α-cristobalite SiO2(101) with 4.9 single silanols per nm², etch step (*NH)SiF(CH3)2 + HCl(g) → *NH2 + SiClF(CH3)2(g) (HCl breaking the last Si-N back bond), 1.63 nm² cell by HSE06-D3(BJ)//r²SCAN+rVV10 with a CCSD(T) cluster correction (remark: r2SCAN+rVV10 missed its lab check on barriers; a higher saddle may lie on the way; the saddle covers only a later part of the step) => E(TS) − E(adsorbed reactants) 0.73 eV, transition-state energy relative to the separated reactants 0.27 eV